Computed values

Task: estimate the r²SCAN result for rhombohedral MgBaTe2 [#160] (remark: doubtful).
Answer: conduction-band effective mass 0.60 m_e